Compound	System	Theory	Remark	(+2/+1) charge transition level above the VBM of 4H-SiC [eV]	(+1/0) charge transition level above the VBM of 4H-SiC [eV]
an O vacancy with added 2 H near the interface of SiO2 on the polar faces of 4H-SiC (model 3)	0.8 Å into the amorphous SiO2 from interface 1, the Si face, (0001), of 4H-SiC against SiO2	HISS	one site in one model; a metastable level in HSE06; the same calculation in HSE06 missed its lab check	1.64	0.62